formula; symmetry; system; functional; remark; result
wolframite-type ScTaO4; P2/c, monoclinic; Se-on-Sc substitution, 1/4 substitution; r2SCAN+D3(BJ); -; "calculated widest band gap in the vicinity of the Fermi level 1.749 eV; calculated E_LUMO − E_HOMO 1.036 eV"
Zn5S2SeTe2 (11-20); R3m, rhombohedral; film thickness 6.0 Å; HISS+SOC; -; calculated direct gap Eg,dir 3.184 eV
Rb3RhH6; Fm-3m; (110) surface, 6.1 Å film; r2SCAN+rVV10; doubtful: it includes the strain energy of another functional's geometry; specific surface energy 0.40 J m-2
MgY2Ni9; R3m, rhombohedral; -; optB88-vdW; -; net spin moment 0.12 μ_B/atom